Simulation summary

formula  case  theory  shortest adsorbate-surface Rh-Rh bond length [Å]  d(O_ads–Rh_surf), shortest [Å]  d(C_ads–Rh_surf), shortest [Å]  d_max(Rh-C) within the adsorbate [Å]  d_max(C-C) within the adsorbate [Å]  d_max(Rh-O) within the adsorbate [Å]
adsorbed Rh(C2H4)2(acac) on rhodium (211) carrying 5.6 CH3/nm²  1.78 nm² cell, acac: acetylacetonate  rev-vdW-DF2  3.03  2.15  2.21  2.15  1.51  2.15